Simulation summary

CuFeF6 (space group R-3), element: Cu; PBEsol+U+V (U and V by linear response); maximum atomic moment m_max within PBEsol+U+V 3.94 μ_B
LiMoO2 (space group R-3m), element: Mo; PBEsol+U+V (U and V by linear response); maximum atomic moment m_max within PBEsol+U+V 1.67 μ_B
calcite-type FeBO3 (space group R-3c), element: Fe; PBEsol+U+V (U and V by linear response); maximum atomic moment m_max within PBEsol+U+V 3.99 μ_B
K2CuPtO4 (space group Cmmm), element: Cu; PBEsol+U+V (U and V by linear response); maximum atomic moment m_max within PBEsol+U+V 0.64 μ_B
Ba3Nb4O12 (space group P4/mmm), element: Nb; PBEsol+U+V (U and V by linear response); maximum atomic moment m_max within PBEsol+U+V 0.00 μ_B
Ag5Zn2Fe3O10 (space group C2/m), element: Fe; PBEsol+U+V (U and V by linear response); maximum atomic moment m_max within PBEsol+U+V 3.91 μ_B
Mn5O8 (space group C2/m), element: Mn; PBEsol+U+V (U and V by linear response); maximum atomic moment m_max within PBEsol+U+V 4.14 μ_B
Mn3Sb2S6 (space group C2), element: Mn; PBEsol+U+V (U and V by linear response); maximum atomic moment m_max within PBEsol+U+V 4.30 μ_B
Cs2AgAuCl6 (space group P-1), element: Au; PBEsol+U+V (U and V by linear response); maximum atomic moment m_max within PBEsol+U+V 0.00 μ_B
LuVO3 (space group Pnma), element: V; PBEsol+U+V (U and V by linear response); maximum atomic moment m_max within PBEsol+U+V 1.53 μ_B
SrCoO2 (space group Cmcm), element: Co; PBEsol+U+V (U and V by linear response); maximum atomic moment m_max within PBEsol+U+V 2.42 μ_B
YVO3 (space group Pnma), element: V; PBEsol+U+V (U and V by linear response); maximum atomic moment m_max within PBEsol+U+V 1.54 μ_B
Rb3CoF6 (space group C2/m), element: Co; PBEsol+U+V (U and V by linear response); maximum atomic moment m_max within PBEsol+U+V 3.05 μ_B
CoMnIn2O6 (space group P2_1/c), element: Mn; PBEsol+U+V (U and V by linear response); maximum atomic moment m_max within PBEsol+U+V 2.95 μ_B
MgRu2O6 (space group P42/mnm), element: Ru; PBEsol+U+V (U and V by linear response); maximum atomic moment m_max within PBEsol+U+V 1.43 μ_B
CuMnWS4 (space group P-42c), element: Mn; PBEsol+U+V (U and V by linear response); maximum atomic moment m_max within PBEsol+U+V 4.16 μ_B
Li2CoSiO4 (space group P1), element: Co; PBEsol+U+V (U and V by linear response); maximum atomic moment m_max within PBEsol+U+V 2.51 μ_B
MnV2O5 (space group C2/c), element: Mn; PBEsol+U+V (U and V by linear response); maximum atomic moment m_max within PBEsol+U+V 4.17 μ_B
MnSO4 (space group Cmcm); PBEsol+U+V (U and V by linear response); maximum atomic moment m_max within PBEsol+U+V 4.24 μ_B
Fe2(SO4)2(OH)·H2O (space group P1), element: Fe; PBEsol+U+V (U and V by linear response); maximum atomic moment m_max within PBEsol+U+V 3.84 μ_B
Ba2FeWO6 (space group P4mm), element: Fe; PBEsol+U+V (U and V by linear response); maximum atomic moment m_max within PBEsol+U+V 3.32 μ_B
NiGaF6 (space group R-3), element: Ni; PBEsol+U+V (U and V by linear response); maximum atomic moment m_max within PBEsol+U+V 2.17 μ_B
Li5Fe3O8 (space group C2), element: Fe; PBEsol+U+V (U and V by linear response); maximum atomic moment m_max within PBEsol+U+V 3.88 μ_B
FeAlF5 (space group Immm); PBEsol+U+V (U and V by linear response); maximum atomic moment m_max within PBEsol+U+V 3.38 μ_B